First-principles data

When the reaction Mo(N(CH3)2)4(g) + 2 BH3(g) → Mo(s) + 2 BH2N(CH3)2(g) + 2 CH2NH(g) + 2 CH4(g) is calculated with ωB97M(2) with measured sublimation enthalpies (remark: the same calculation in ωB97M-V missed its lab check), the ΔH_rxn(298 K) is -4.53 eV.